Calculated properties

Q: What does hybrid DFT (HSE06) give for the (100) face of tetragonal Na2TlPO4 (I-42m) (11.2 Å thin film)?
A: The surface formation energy is 0.45 J m⁻².

Task: estimate the BLYP result for the (101) surface of MoSi2-type Ti2Pd (I4/mmm) (14.7 Å film) (remark: doubtful: it includes the strain energy of another functional's geometry).
Answer: surface formation energy 1.44 J m⁻²

Task: estimate the HSEsol result for the (100) face of tetragonal BaSn2Ge2 (I4/mmm) (4.9 Å thin film) (remark: doubtful: it includes the strain energy of another functional's geometry).
Answer: surface formation energy 0.46 J m⁻²

Q: What does hybrid DFT (HSE06) give for the (010) face of monoclinic Zn5S2SeTe2 (Cm) (4.0 Å thin film)?
A: The surface formation energy is 0.23 J m⁻².

Task: estimate the WC result for the (010) face of orthorhombic MoRuAl4 (Cmmm) (16.9 Å thin film) (remark: doubtful: it includes the strain energy of another functional's geometry).
Answer: surface formation energy 1.11 J m⁻²

Task: estimate the DFT (PBEsol) result for the (100) face of tetragonal Ta3Mo5 (I4/mmm) (9.0 Å thin film).
Answer: surface formation energy 3.04 J m⁻²

Task: estimate the MACE-MPA-0 (machine-learned potential) result for the (001) surface of CaBiO2Cl (P21/m) (14.9 Å film).
Answer: surface formation energy 0.59 J m⁻²

Task: estimate the PET-OMat-S (machine-learned potential) result for the (001) face of tetragonal CaAg4P2 (P42/mnm) (6.1 Å thin film).
Answer: surface formation energy 0.70 J m⁻²